{"compound": "lithium hexafluorophosphate", "space_group": "R-3", "system": "(0001) plane strained biaxially by +2%", "method": "DFT (PBE)", "energy relative to the unstrained cell [meV/atom]": 0.475, "mean in-plane stress, positive in tension [GPa]": 0.516}
{"compound": "akimotoite (MgSiO3)", "space_group": "R-3", "system": "-2% biaxial strain in the (0001) plane", "method": "DFT (PBE)", "energy relative to the unstrained cell [meV/atom]": 12.71, "mean in-plane stress, positive in tension [GPa]": -11.19}
{"compound": "ordered Si0.5Ge0.5", "space_group": "P63mc", "system": "(0001) plane strained biaxially by -1.5%", "method": "PET-OMat-S (machine-learned potential)", "energy relative to the unstrained cell [meV/atom]": 5.592, "mean in-plane stress, positive in tension [GPa]": -2.781}
{"compound": "α-cristobalite SiO2", "space_group": "P41212", "system": "-1.2% uniaxial strain along [100]", "method": "non-SCC DFTB (tight binding)", "energy relative to the unstrained cell [meV/atom]": 0.436, "uniaxial stress, positive in tension [GPa]": -0.860}
{"compound": "ordered InTe0.25Se0.25S0.5", "system": "two-dimensional (2D) nanosheet, uniaxially strained in-plane by -2%, normal to a shortest lattice vector", "method": "SevenNet-0 (machine-learned potential)", "energy relative to the unstrained cell [meV/atom]": 1.396, "uniaxial stress, positive in tension [N/m]": -0.594}
{"compound": "cubic argentous oxide", "space_group": "Pn-3m", "system": "(110)-plane biaxial strain: +1.6%, cell clamped out of plane", "method": "DFT (PBEsol)", "energy relative to the unstrained cell [meV/atom]": 4.185, "mean in-plane stress, positive in tension [GPa]": 2.587}
{"compound": "ZnIn2Se4", "space_group": "I-4", "system": "-1% biaxial strain in the (001) plane", "method": "DFT (PBEsol)", "energy relative to the unstrained cell [meV/atom]": 0.894, "mean in-plane stress, positive in tension [GPa]": -0.535}
{"compound": "TaNi3", "space_group": "Pmmn", "system": "-1.2% uniaxial strain along [001]", "method": "EAM (force field)", "energy relative to the unstrained cell [meV/atom]": 1.089, "uniaxial stress, positive in tension [GPa]": -2.475}
{"compound": "CSi3", "space_group": "P-4m2", "system": "shear strain of +2.25% between the [100] and [001] directions", "method": "Tersoff (force field)", "remark": "doubtful: it relaxed to a cell whose proportions differ from the given one's by over 8%", "energy relative to the unstrained cell [meV/atom]": 2.502, "shear stress [GPa]": 2.496}
{"compound": "Ga6S5Se", "space_group": "Cm", "system": "(100) plane strained biaxially by +2%", "method": "SevenNet-l3i5+D3(BJ) (machine-learned potential)", "energy relative to the unstrained cell [meV/atom]": 2.889, "mean in-plane stress, positive in tension [GPa]": 1.027}
{"compound": "ordered Mg0.5Cd0.5GaAlO4", "space_group": "Imm2", "system": "ε_[100] = +2%, uniaxial", "method": "DFT (PBEsol)", "energy relative to the unstrained cell [meV/atom]": 2.485, "uniaxial stress, positive in tension [GPa]": 3.920}
{"compound": "SrCaVO4", "space_group": "I4mm", "system": "+4.5% shear strain between [110] and [001]", "method": "CHGNet 0.3.0 (machine-learned potential)", "energy relative to the unstrained cell [meV/atom]": 3.422, "shear stress [GPa]": 1.921}
{"compound": "FeNiPt", "space_group": "P3m1", "system": "(0001) plane strained biaxially by -1%", "method": "PET-OMat-S (machine-learned potential)", "energy relative to the unstrained cell [meV/atom]": 3.454, "mean in-plane stress, positive in tension [GPa]": -4.353}
{"compound": "CoNi2Pd", "space_group": "Pmm2", "system": "(010) plane strained biaxially by -1.2%", "method": "EAM (force field)", "energy relative to the unstrained cell [meV/atom]": 3.485, "mean in-plane stress, positive in tension [GPa]": -3.968}
{"compound": "GeO6Si2", "space_group": "C2", "system": "(001)-plane biaxial strain: +2.25%, cell clamped out of plane", "method": "rigid-ion Morse (force field)", "energy relative to the unstrained cell [meV/atom]": 3.035, "mean in-plane stress, positive in tension [GPa]": 1.513}
{"compound": "Co3Pd", "space_group": "R-3m", "system": "(0001) plane strained biaxially by -2.25%", "method": "MEAM (force field)", "energy relative to the unstrained cell [meV/atom]": 15.38, "mean in-plane stress, positive in tension [GPa]": -9.522}
{"compound": "In3GaO6", "space_group": "R3", "system": "+2% biaxial strain in the (0001) plane", "method": "PET-OMat-S+D3(BJ) (machine-learned potential)", "energy relative to the unstrained cell [meV/atom]": 9.797, "mean in-plane stress, positive in tension [GPa]": 6.380}
{"compound": "AlAs2In2Sb", "space_group": "Imm2", "system": "ε_[001] = -2%, uniaxial", "method": "DFT (LDA)", "energy relative to the unstrained cell [meV/atom]": 1.715, "uniaxial stress, positive in tension [GPa]": -0.964}
{"compound": "TiCu", "space_group": "P-6m2", "system": "-1.6% biaxial strain in the (0001) plane", "method": "DFT (LDA)", "remark": "doubtful", "energy relative to the unstrained cell [meV/atom]": 4.896, "mean in-plane stress, positive in tension [GPa]": -4.408}
{"compound": "C2SiW", "space_group": "P63mc", "system": "(0001) plane strained biaxially by -1%", "method": "MACE-MPA-0 (machine-learned potential)", "energy relative to the unstrained cell [meV/atom]": 2.431, "mean in-plane stress, positive in tension [GPa]": -3.509}
{"compound": "Pb4S3Se", "space_group": "Pmmm", "system": "-3.6% biaxial strain in the (001) plane, other dimensions held", "method": "DFT (r2SCAN)", "energy relative to the unstrained cell [meV/atom]": 32.57, "mean in-plane stress, positive in tension [GPa]": -5.701}
{"compound": "ordered Mo0.25W0.75Se1.5Te0.5", "system": "two-dimensional (2D) nanosheet, ΔL/L0 = +2% along the in-plane direction orthogonal to a shortest lattice vector, other dimensions clamped", "method": "PET-OMAD-S (machine-learned potential)", "energy relative to the unstrained cell [meV/atom]": 4.077, "uniaxial stress, positive in tension [N/m]": 2.083}
{"compound": "xenotime yttrium orthophosphate", "system": "shear strain of +4.5% between the [100] and [001] directions", "method": "PET-MAD-S 1.6 (machine-learned potential)", "energy relative to the unstrained cell [meV/atom]": 5.789, "shear stress [GPa]": 3.422}
{"compound": "NaLi5P2", "space_group": "P3m1", "system": "-2% biaxial strain in the (0001) plane", "method": "PET-OMAD-S (machine-learned potential)", "energy relative to the unstrained cell [meV/atom]": 3.897, "mean in-plane stress, positive in tension [GPa]": -2.059}